First-principles data

compound; system; functional; remark; result
amorphous SiO2 with 4.1 OH per nm²; "reaction [C4H9O3P]H* + MoCl5 → [C4H9O3P]MoCl4* + HCl at a full inhibitor layer of butylphosphonic acid (bound by BuPO3H2 + OH* → PC4H10O3* + H2O; 3.4 per nm²), 1.45 nm² cell"; r2SCAN+rVV10; "an unconfirmed saddle; one patch of a glass that a learned potential made; the slab has a lower form"; "partial charge of the reacting O atom at the transition state from Bader analysis -1.41 e; partial charge of the reacting H atom at the transition state from Bader analysis 0.53 e; partial charge of the reacting Mo atom at the transition state from Bader analysis 2.18 e; partial charge of the reacting Cl atom at the transition state from Bader analysis -0.45 e"
bare α-Al2O3(0001); ligand transfer O* + COCl2 → O-COCl* + Cl*, which hands Cl to a top Al atom (originally bonded to 3 O), 1.37 nm² cell; r2SCAN+rVV10; -; "TS Bader partial charge on the reacting O atom -1.54 e; TS Bader partial charge on the reacting Al atom 2.56 e; TS Bader partial charge on the reacting C atom 1.48 e; TS Bader partial charge on the reacting Cl atom -0.61 e"